Calculated properties

We ran HSE06 on r²SCAN geometries on an O atom (bonded to 1 In and 2 Ga; 2.71 Å from the defect) at interstitial H (charge -1; as H on metal; nearest metals Zn at 1.5 Å, Ga at 2.5 Å, Ga at 2.7 Å, In at 2.9 Å and Ga at 3.0 Å) in non-crystalline InGaZnO₄ formed by cooling at 3 kelvin per picosecond (remark: such values missed their lab check; a learned potential made the glass; usually not the lowest form at this charge; includes a lasting rearrangement of the glass) and found that its oxygen-17 quadrupolar coupling C_Q is 5.87 MHz.